When an SnS-type monolayer of Pb2STe (Pb and S above, Pb and Te below) (uniform polarization reversal at fixed lattice) is calculated with DFT-PBEsol (remark: not checked against measurements), the energy barrier ΔE for ferroelectric switching is 23.07 meV per 4-atom cell. When 1L SnSiSSe (SnS-type, top Si/Se, bottom Sn/S) (uniform switching path, fixed lattice constants) is calculated with r²SCAN+rVV10 (remark: not checked against measurements; the gap closes away from the polar form, so it's sensitive to the k-mesh), the energy barrier ΔE for ferroelectric switching is 538.82 meV per 4-atom cell. We ran DFT-PBEsol on single-layer SnS-type Ge2SSe with upper Ge/S and lower Ge/Se atoms (uniform switching path, fixed lattice constants) (remark: not checked against measurements) and found that its energy barrier ΔE for ferroelectric switching is 60.71 meV per 4-atom cell.